DFT results

Task: estimate the rev-vdW-DF2//r2SCAN+rVV10 result for the reaction Si* + F* + CH3OH(g) → Si(OCH3)* + HF(g) at a top Si atom (originally bonded to 3 N and 1 F) on β-Si3N4(0001) with 6.0 F and 6.0 NH per nm² (1.50 nm² cell) (remark: not checked against measurements).
Answer: ligand uptake energy (negative = exothermic) 0.36 eV

Q: What does RPBE//r2SCAN+rVV10 give for the etch step *Hf + *OH + HF(g) → *Hf-F + H2O(g) (HF turning OH into H2O) on amorphous HfO₂ with an OH coverage of 6.7 nm⁻² (1.19 nm² surface cell) (remark: not checked against measurements; one patch of a glass that a learned potential made)?
A: The E_ads before reaction (negative = bound) is -0.63 eV and the ΔE_rxn (separated reactants → separated products, most favourable site found) is -0.79 eV.

Q: What does r2SCAN-D4//ωB97X-D3(BJ) give for the gas-phase dissociative ionization e⁻ + WCl5(SMe2) → WCl5⁺ + Me2S + 2 e⁻ (remark: not checked against measurements)?
A: The reaction threshold energy from thermochemistry at 0 K is 9.30 eV.

Q: What does CCSD(T)//ωB97X-D3(BJ) give for the gas-phase dissociative electron attachment e⁻ + SiMe3(NCO) → SiMe3 + NCO⁻ (remark: not checked against measurements)?
A: The reaction threshold energy from thermochemistry at 0 K is 1.81 eV.

Task: estimate the rev-vdW-DF2 result for NiO(CH₂CHCH₂)* → NiO* + CH₂CHCH₂* on Ni(111) (remark: this method missed its lab check).
Answer: forward activation barrier from the adsorbed reactant 0.74 eV

Task: estimate the PBEsol ΔSCF on r2SCAN geometries result for C_O-C_O in bixbyite In₂O₃ (charge +2, atom: In with 4 O at 2.10 to 2.15 Å and 2 C at 2.27 Å, 2.3 Å from the defect) (remark: such values missed their lab check, which had only other elements).
Answer: In 3d core-level shift relative to the same site in the perfect crystal 1.08 eV and In 3d core-level binding energy shift relative to the average over In sites in the perfect crystal 1.09 eV

Task: estimate the r2SCAN+rVV10//PBE0-D3(BJ) result for the gas-phase reaction AlH(CH3)F → AlF + CH4 (remark: the same calculation in ωB97M-V missed its lab check on main-group barriers).
Answer: transition-state enthalpy relative to reactants at 298 K, one step 311.6 kJ mol⁻¹

Q: What does r2SCAN give for amorphous indium gallium zinc oxide (In:Ga:Zn = 1:4:1 in atomic ratio) with interstitial fluorine (fluoride site at q = -1, bond lengths F–Ga 2.07 and 2.24 Å, F–In 2.35 Å, E_F at the CBM, relative to ½F₂) (remark: a learned potential made the glass; not checked against measurements; one site in one model)?
A: The defect formation energy E^f[X^q] for q = -1 is -3.18 eV.

Task: estimate the B2GP-PLYP-D3(BJ)//ωB97X-D3(BJ) result for the gas-phase dissociative ionization e⁻ + Cu(NH2)(acac) → Cu(acac) + NH2⁺ + 2 e⁻ (acac: acetylacetonato) (remark: not checked against measurements; the double hybrid and the other functionals disagree).
Answer: reaction threshold energy from thermochemistry at 0 K 12.75 eV

Task: estimate the r2SCAN result for Mg-decorated Σ5 (210)[001] symmetric tilt GB in face-centred cubic Cu (occupying Cu lattice sites, 7.0 solutes per nm²).
Answer: minimum Mg-Cu distance 2.68 Å, q_Bader(Mg solute) 1.58 e and GB expansion along the plane normal, referenced to the clean GB 0.47 Å

Task: estimate the HSE06 ΔSCF on r2SCAN+rVV10 geometries result for a C atom (in C9H24HfN3O3; bonded to 2 H, N and C; one of 2 alike) of the adsorbed product of the step O-Hf(NEtMe)3* + O3 → O-Hf(NEtMe)2(NMeCHMe-OOOH)* (earlier: Hf(NEtMe)4 binds at O-H and loses NEtMe as HNEtMe) on α-cristobalite SiO2(101) with 4.9 single silanols per nm² (coverage 0.61 per nm²) (remark: its lab check passed, but had no case like this; the product may have lower forms).
Answer: C 1s binding energy (referenced to the vacuum level of the adsorbate-free surface, calibrated to one measured line) 290.78 eV

Task: estimate the detailed balance with unit sticking on r2SCAN+rVV10//rev-vdW-DF2 result for cyclo[C(CH3)CH2CH2CH2CH] adsorbed on Sc/Si-terminated ScSi(010) (axes c < a < b) (remark: the same calculation in rev-vdW-DF2 missed its lab check on binding energies; the program warned about an electronic state).
Answer: log10 of the rate constant for desorption in s⁻¹ at 200 °C 7.6, log10 of the rate constant for desorption in s⁻¹ at 300 °C 9.2 and log10 of the rate constant for desorption in s⁻¹ at 400 °C 10.2

Q: What does PBEsol give for a single Zn adatom on Ta(110) (remark: the same calculation in r2SCAN+rVV10 missed its lab check on barriers)?
A: The adatom migration barrier for hopping in the most favorable direction is 0.204 eV.

Task: estimate the ωB97X-D3(BJ) result for gaseous RuH4⁻ (doublet, anion of: ruthenium tetrahydride).
Answer: shortest center-to-ligand Ru-H distance 1.573 Å, longest centre–ligand distance r_max(Ru–H) 1.732 Å, smallest H–Ru–H bond angle 82 degrees and ∠(H–Ru–H)_max 135 degrees

Q: What does rev-vdW-DF2 give for Ru(Me-amd)2(CO)2 adsorbed on Ru(0001) precovered with 10.1 H per nm² (1.59 nm² cell, Me-amd: N,N'-dimethylacetamidinate) (remark: this method missed its lab check on clean surfaces; the search may have missed a lower arrangement of the layer)?
A: The binding energy to the surface (negative if bound) is -2.98 eV and the shift in adsorption energy vs. the clean surface (positive if weaker) is 0.65 eV.

Q: What does PBE0-D3(BJ)//ωB97X-D3(BJ) give for the gas-phase dissociative ionization e⁻ + InCl(NEt2) → In(NEt2)⁺ + Cl + 2 e⁻ (remark: not checked against measurements)?
A: The reaction threshold energy from thermochemistry at 0 K is 9.15 eV.

Task: estimate the r2SCAN result for Au on C's site in 3C-SiC [F-43m] (charge +3).
Answer: Au-Si bond length (4 nearest Si atoms) 2.31 Å and force constant k of the Au–Si stretch (4 nearest Si atoms) 11.3 eV/Å²

Task: estimate the r2SCAN result for Zr vacancy in ZrAl [Cmcm] (remark: this method missed its lab check on diffusion in compounds; its lowest form is Al vacancy plus Al on Zr's site; uses lower magnetic states in which it wasn't relaxed).
Answer: activation energy for migration along [100] 1.70 eV, Q_a (E_f + E_m), stoichiometric crystal at 300 °C 4.65 eV, migration energy along a, referenced to the lowest-energy metastable state on the migration path 1.59 eV, migration energy E_m (∥ b) 2.34 eV, E_f + E_m for diffusion along [010], stoichiometric crystal at 300 °C 5.30 eV and activation energy for b-axis migration, measured from the lowest-lying metastable configuration on the path 2.23 eV

Task: estimate the HSE06 on r2SCAN+rVV10 geometries result for a Pca2_1 ZrO₂ (101) slab in vacuum (8 cation layers) (polar c direction, ε_∥ = -3% (biaxial), each 35 Å² cell carrying 1 extra OH⁻ on its positive surface and 1 extra H⁺ on its negative surface) (remark: not checked against measurements; sensitive to the arrangement of H; the k-mesh can miss a band edge).
Answer: electron affinity from the bulk CBM at the positive polar surface 1.52 eV and χ (bulk CBM, P⁻ surface) 1.54 eV

Q: What does HISS give for interstitial O atom in the vicinity of the SiO₂/Si₃N₄ interface (5.5 Å into the amorphous SiO2 from interface 1, bonded to 2 Si at charge 0, bonded to 2 Si at charge -2, Fermi level at the VBM of amorphous Si3N4, against O2 molecules) (remark: one site in one model; the defect moves or rebonds away from this site; not checked against measurements)?
A: The E^f (q = 0) is 1.03 eV.

Q: What does r2SCAN+rVV10 give for the reaction Sc-O + H2O → Sc-OH + H-O of one molecule with one Sc-O bond in amorphous Sc2O3 (at one 2.14 Å bond picked as typical, with the attacked Sc bonded to 6 O, and the leaving O to 4 Sc at angles of 97°, 98° and 118° to the bond, in the product) (remark: a learned potential made the glass; other bonds change too; the attacked bond doesn't fully break)?
A: The Sc(attacked)–O(leaving) distance is 2.39 Å, the distance of the molecule's oxygen atom from the attacked scandium atom is 2.20 Å, the distance between the attacking molecule's oxygen and the transferring hydrogen is 1.43 Å and the d(O_leaving–H_transferred) is 1.03 Å.

Q: What does scalar-relativistic Hartree-Fock give for an isolated pair of neutral P and Tl atoms (lowest electronic state found, relative to the separate atoms) (remark: not checked against measurements)?
A: The V(r = 0.6 Å) is 998.1 eV, the V(r = 0.7 Å) is 603.2 eV, the V(r = 0.8 Å) is 369.3 eV and the V(r = 0.9 Å) is 227.7 eV.

Q: What does PBE0-D3(BJ)/SMD//B3LYP-D4 give for the aqueous cleavage of the Ge-Si bond of GeH-Si at a corner of a ten-atom cage cut from silicon and capped with H, as on a (111) face, with Si elsewhere (a cluster model of SiGe) by water (competing direct path, no adduct formed, not the lowest path found, 3 extra explicit waters, pure water) (remark: this method missed its lab check; ωB97M-V's barriers for Ge and SiGe are far above those from measured etch rates)?
A: The maximum Gibbs energy rise from the reactants or any minimum to a later transition state at 25 °C is 193.7 kJ mol⁻¹.

Q: What does LDA give for antipolar orthorhombic (Pbca) Hf0.5Zr0.5O2 with Al on 6.25% of the cation sites and compensating vacancies on 1.56% of the O sites (clamped to the polar phase's (001) plane at -2% biaxial strain, in its own lowest orientation, one quasi-random Hf15Zr15Al2O63 cell) (remark: not checked against measurements)?
A: The min(a_pc, b_pc, c_pc) is 4.878 Å, the intermediate pseudocubic lattice parameter is 5.075 Å and the largest of the three pseudocubic cell lengths is 5.176 Å.